Calculated properties

Ge solute at the Σ5(210)[001] STGB in bcc Mo, one segregated atom for every 0.89 nm² of boundary; DFT (r2SCAN) (remark: this method missed its lab check); energy change on moving the solute from a substitutional site in bulk Mo to the most stable segregation site -1.11 eV
Nb at the coincidence-site interface joining Mo(110) to TiN(001), substituting at the most open Mo lattice site, areal density one solute per 0.84 nm², 12:10 cell matching, rotation angle 26.2°, TiN in-plane strains of -1.9% and -4.1%; DFT (r2SCAN) (remark: not checked against measurements; an idealized interface, with no sites tried inside the TiN); E_seg relative to a substitutional site in bulk Mo (negative if bound) -0.17 eV